First-principles data

At the r²SCAN level, vanadium replacing Bi (3-fold site) in laitakarite (Bi<sub>4</sub>Se<sub>3</sub>) (substitution level 1/16) (remark: doubtful: the moment doesn't fit the electron count, so bands are partly filled on this k-mesh) shows a total magnetic moment per cell of 3.776 Bohr magnetons and a largest atomic spin magnetic moment of 2.970 Bohr magnetons.
According to OFR2, W substituting for Nb in VNbO4 (Pmma) (1 in 4) has a total magnetic moment per cell of 7 Bohr magnetons and a largest atomic spin magnetic moment of 1.634 Bohr magnetons.